compound	space group	case	theory	remark	result
Cr2TeO6	P-31m, No. 162	-	r2SCAN+rVV10	-	energy of formation -1.89 eV per atom
W3SiN5	P312, No. 149	-	DFT-r2SCAN	-	net moment 0.00 μB per atom
Zn2MnSnO6	Pc, No. 7	-	r2SCAN+U+rVV10	-	density 6.14 g/cm³; energy above competing phases 51 meV/atom
CuV2S4	F-43m, No. 216	double counting: fixed, kelvin: 600	PBEsol+DMFT at 600 K with a fixed double counting	-	magnetic ions' share of the states at the poorer edge of the gap by DMFT, taken as 0 if there is no gap or a wide band sets it 0.00 %
CaNdNi6	Pm, No. 6	-	DFT-r2SCAN	-	energy of formation -0.21 eV per atom
Li8Ti5Mn3Co8Ge8	I-43m	-	DFT-r2SCAN	-	density 6.48 g/cm³; energy above competing phases 82 meV/atom; cohesive energy 3.95 eV/atom; states at Fermi level 0.24 per eV per atom
Co2GaTaS6	R-3m, No. 166	-	r2SCAN+rVV10	-	density 5.57 g/cm³; energy above competing phases 45 meV/atom; cohesive energy 4.76 eV/atom; states at Fermi level 0.27 per eV per atom
Zr2GeO6	I4_1/a, No. 88	-	DFT-r2SCAN	-	net moment 0.00 μB per atom
VWN3	P2_12_12, No. 18	-	DFT-r2SCAN	the magnetic order is undecided	net moment 0.15 μB per atom
Fe2PtH	I4mm, No. 107	-	DFT-r2SCAN	-	density 12.19 g/cm³; energy above competing phases 102 meV/atom; cohesive energy 4.42 eV/atom; states at Fermi level 0.33 per eV per atom
ZnFe4SiO8	Imm2, No. 44	-	r2SCAN+U	-	net moment 0.00 μB per atom
Sc4C3	I-43d, No. 220	(100)-oriented surface	DFT-r2SCAN	-	surface energy 1.89 J/m²